vacancy on the Si site near the interface of the HfO$_{2}$/SiO$_{2}$ layers on Si(001), 4-fold Si-coordinated site in Si, 7.2 Å away from interface 1, where the upper Si(001) face meets SiO$_{2}$ / r2SCAN meta-GGA (remark: one site in one model; a nearby site is lower; a lower state of another sort isn't counted; the defect moves or rebonds away from this site; the same calculation in HSE06 missed its lab check) / Hubbard U of the defect level, U_eff, with q = 0 as the middle charge state: 0.27 eV / Hubbard U of the defect level, U_eff, with q = -1 as the middle charge state: 0.36 eV
interstitial H near the interface of orthorhombic HfO2(100) on amorphous SiO2, 4.0 Å into the orthorhombic HfO2 from interface 2, bonded to 1 O at charge +1, bonded to 3 Hf at charge -2 / r2SCAN meta-GGA (remark: one site in one model; the H stays a proton, with its electrons on the stack's own atoms; the same calculation in HSE06 missed its lab check) / Hubbard U of the defect level, U_eff, with q = 0 as the middle charge state: -2.86 eV
interstitial O in amorphous In-Ga oxide (In:Ga = 3:1), at a site where it rests at charge 0 as a peroxide ion, with O bonded to In at 2.11 Å, In at 2.13 Å, and O bonded to In at 2.12 Å, Ga at 2.14 Å / HSE06 hybrid DFT (remark: a learned potential made the glass; not checked against measurements, and a related check on crystals missed; a single hole may be bound too weakly; one site in one model; includes a lasting rearrangement of the glass) / defect correlation energy U_eff: -0.40 eV
an As vacancy near the interface of Al2O3 on In0.5Ga0.5As(110), 5.0 Å into the In0.5Ga0.5As from interface 1, the upper (110) face of In0.5Ga0.5As against Al2O3, at a site bonded to 2 Ga + 2 In / HSE06 hybrid DFT (remark: one site in one model; includes a wider rearrangement of the stack; not converged with the cell's size; this method missed its lab check) / Hubbard U of the defect level, U_eff, with q = -1 as the middle charge state: 0.80 eV / Hubbard U of the defect level, U_eff, with q = -2 as the middle charge state: -0.21 eV
O vacancy near the monoclinic-ZrO$_{2}$(001)/amorphous-SiO$_{2}$ interface, z = 1.9 Å into a-SiO$_{2}$ (z = 0 at interface 2), bonding neighbors: 2 Si / HSE06 hybrid DFT (remark: one site in one model; not converged with the cell's size; this method missed its lab check) / Hubbard U of the defect level, U_eff, with q = +1 as the middle charge state: -3.24 eV
V_Ga near the interface of pseudomorphic In$_{0.5}$Ga$_{0.5}$As on InP(001), 5.2 Å inside the In$_{0.5}$Ga$_{0.5}$As layer from interface no. 1, 4-fold As coordination / TASK (remark: one site in one model; a broken-symmetry spin state; the same calculation in HSE06 missed its lab check) / Hubbard U of the defect level, U_eff, with q = -2 as the middle charge state: 0.35 eV
a Ge vacancy near the interface of SiO2 on Si0.75Ge0.25(110) strained to Si, 2.8 Å into the Si0.75Ge0.25 from interface 1, at a site bonded to 4 Si / HSE06 hybrid DFT (remark: one site in one model; a nearby site is lower; a lower state of another sort isn't counted; includes a wider rearrangement of the stack; not converged with the cell's size; this method missed its lab check) / Hubbard U of the defect level, U_eff, with q = 0 as the middle charge state: 1.29 eV / Hubbard U of the defect level, U_eff, with q = -1 as the middle charge state: 0.18 eV
V_Al near the Al$_{2}$O$_{3}$/Al$_{0.25}$Ga$_{0.75}$N(0001) interface, 0.8 Å into Al$_{0.25}$Ga$_{0.75}$N from interface 1, Ga-polarity (0001) face of Al$_{0.25}$Ga$_{0.75}$N touching Al$_{2}$O$_{3}$, 3 bonds to N and 1 to O / TASK (remark: one site in one model; includes a wider rearrangement of the stack; not converged with the cell's size; a broken-symmetry spin state; the same calculation in HSE06 missed its lab check) / Hubbard U of the defect level, U_eff, with q = +1 as the middle charge state: 0.90 eV / Hubbard U of the defect level, U_eff, with q = 0 as the middle charge state: -1.57 eV
C_i near the Al$_{2}$O$_{3}$/4H-SiC(0001) interface, a-Al$_{2}$O$_{3}$/4H-SiC(000-1) C-face, interface 2, 1.7 Å into the a-Al$_{2}$O$_{3}$, q = 0: 1 Al + 2 O neighbours, q = -4: 2 Al + 1 O neighbours / r2SCAN meta-GGA (remark: one site in one model; includes a wider rearrangement of the stack; involves a charge that breaks a bond of the interface's own; the defect moves or rebonds away from this site; not converged with the cell's size; the same calculation in HSE06 missed its lab check) / Hubbard U of the defect level, U_eff, with q = -3 as the middle charge state: -0.16 eV
V_Ga near the interface of pseudomorphic Al$_{0.25}$Ga$_{0.75}$N on GaN(0001), 6.1 Å inside Al$_{0.25}$Ga$_{0.75}$N, measured from interface 2 with the N-polar (000-1) face of GaN, bonded to 4 N / r2SCAN meta-GGA (remark: one site in one model; the defect moves or rebonds away from this site; includes a wider rearrangement of the stack; not converged with the cell's size; the same calculation in HSE06 missed its lab check) / Hubbard U of the defect level, U_eff, with q = +3 as the middle charge state: 0.89 eV
O_i near the a-Al$_{2}$O$_{3}$/a-In$_{3}$GaZn$_{2}$O$_{8}$ interface, 2.7 Å into the amorphous In3GaZn2O8 from interface 1, bonded to 1 In + 1 O + 1 Zn at charge +1, bonded to 2 Ga + 1 In at charge -2 / HISS (remark: one site in one model; the defect moves or rebonds away from this site; not converged with the cell's size; the same calculation in HSE06 missed its lab check) / Hubbard U of the defect level, U_eff, with q = -1 as the middle charge state: -1.64 eV
a Si vacancy near the interface of Al2O3 on Si(001), 3.0 Å into the Si from interface 2, the lower (001) face of Si against Al2O3, at a site bonded to 4 Si / HSE06 hybrid DFT (remark: one site in one model; a nearby site is lower; a lower state of another sort isn't counted; a broken-symmetry spin state; this method missed its lab check) / Hubbard U of the defect level, U_eff, with q = +1 as the middle charge state: 0.27 eV / Hubbard U of the defect level, U_eff, with q = 0 as the middle charge state: 0.66 eV
a Ga vacancy near the interface of SiO2 on the polar faces of Al0.25Ga0.75N, 5.8 Å into the Al0.25Ga0.75N from interface 1, the metal face, (0001), of Al0.25Ga0.75N against SiO2, at a site bonded to 4 N / TASK (remark: one site in one model; the defect moves or rebonds away from this site; not converged with the cell's size; an unsure charge correction; a broken-symmetry spin state; the same calculation in HSE06 missed its lab check) / Hubbard U of the defect level, U_eff, with q = +2 as the middle charge state: -0.56 eV
O vacancy near the amorphous Al$_{2}$O$_{3}$/amorphous SiO$_{2}$ interface, z = 3.2 Å into a-Al$_{2}$O$_{3}$ (z = 0 at interface 2), bonding neighbors: 3 Al / HSE06 hybrid DFT (remark: one site in one model; not converged with the cell's size; an unsure charge correction; a lower structure may be missing; this method missed its lab check) / Hubbard U of the defect level, U_eff, with q = +1 as the middle charge state: -0.98 eV
nitrogen on the oxygen site near the interface of a-HfO$_{2}$ on a-In$_{3}$GaZn$_{2}$O$_{8}$, at a depth of 0.5 Å in amorphous In$_{3}$GaZn$_{2}$O$_{8}$ from interface 1, with 1 Ga, 1 Hf and 1 Zn nearest neighbors / HSE06 hybrid DFT (remark: one site in one model; includes a wider rearrangement of the stack; not converged with the cell's size; this method missed its lab check) / Hubbard U of the defect level, U_eff, with q = +2 as the middle charge state: -0.11 eV / Hubbard U of the defect level, U_eff, with q = +1 as the middle charge state: -0.27 eV
H interstitial near the Al$_{2}$SiO$_{5}$/GaN(0001) interface, interface 2: Al$_{2}$SiO$_{5}$ on the (000-1) N-terminated face of GaN, site 5.1 Å into the GaN, bonded to 1 N at q = +1, to 3 Ga at q = -1 / HISS (remark: one site in one model; the same calculation in HSE06 missed its lab check) / Hubbard U of the defect level, U_eff, with q = 0 as the middle charge state: -2.76 eV